| Crystal | System | Functional | Oxygen-17 hyperfine interaction tensor eigenvalue closest to zero [MHz] | Principal component of A(¹⁷O) with the second-largest magnitude [MHz] | ¹⁷O A-tensor eigenvalue of largest magnitude [MHz] | Core-polarisation term of the isotropic ¹⁷O HFCC [MHz] |
|---|---|---|---|---|---|---|
| α-quartz SiO2 | nitrogen–magnesium defect pair (N_{O}–Mg_{Si}), charge +1, spin 1, about C1 symmetry, nucleus: O with 2 Si at 1.60 to 1.64 Å, 2.82 Å from the atom with the most spin | HSE06 | -2.78 | -3.09 | -5.36 | 0.43 |